First-principles data

Q: What does DFT (r2SCAN) give for Si on Ga's site next to a vacancy of Ga in zinc-blende GaP (F-43m) (charge 0, Cs symmetry) (remark: the ground state's spin is unsure)?
A: The mean bond length d_Si–P from the defect Si to its 4 nearest P atoms (64-atom host supercell, 1×1×1 k-mesh) is 2.286 Å and the net integrated spin magnetization is 2 μB.